Simulation summary

Crystal	System	Theory	Remark	Arithmetic mean of the F-Hf ICOHP over added F atoms bonded to 1 Hf [eV]	avg. F-Hf bond order from ICOBI, added F on 1 Hf
fluorinated monoclinic HfO2(001) carrying 7.6 μ-F per nm², after 5.7 HF per nm² have adsorbed	1.05 nm² cell	r²SCAN+rVV10	a rebuilt layer, which a real surface needn't reach; from a provisional projection; the starting surface has a lower form	-6.20	0.69